Task: estimate the r2SCAN+rVV10 on rev-vdW-DF2 geometries result for an ordered monolayer of the carboxylic acid C12H22O2 (R-COOH → RCOO* + ½ H2, R = undec-10-enyl) on bare Cu(100) substrate (Γ = 5.26 molecules nm⁻², 2/cell) (remark: this kind of calculation missed its lab check; such changes were mostly too negative).
Answer: work-function modification Δϕ due to the coating -0.59 eV

Q: What does BEEF-vdW on rev-vdW-DF2 geometries give for an ordered monolayer of the amine C12H27N (R-NH2 → RNH2*, R = dodecyl) on bare TiC(100) (3.57 molecules per nm², 1 per cell) (remark: this kind of calculation missed its lab check; such changes were mostly too negative)?
A: The work-function modification Δϕ due to the coating is -1.96 eV.

Task: estimate the BEEF-vdW on rev-vdW-DF2 geometries result for an ordered monolayer of the carboxylic acid C11H5F17O2 (R-COOH → RCOO* + H*, R = 1H,1H,2H,2H-perfluorodecyl, H* on a surface anion) on uncovered (110) surface of TiO2 with the rutile structure (Γ = 2.09 molecules nm⁻², 2/cell) (remark: this kind of calculation missed its lab check; sensitive to the slab's thickness; such changes were mostly too negative).
Answer: WF shift vs. uncoated substrate (flat-band vacuum-level step) -0.54 eV

Task: estimate the optB88-vdW on rev-vdW-DF2 geometries result for an ordered monolayer of the carboxylic acid C9H18O2 (R-COOH → RCOO* + ½ H2, R = octyl) on bare CoSi2(111), ending in a Si-Co-Si trilayer (Γ = 3.28 molecules nm⁻², 2/cell) (remark: this kind of calculation missed its lab check; such changes were mostly too negative; noisy by about 0.05 eV).
Answer: work-function modification Δϕ due to the coating -2.18 eV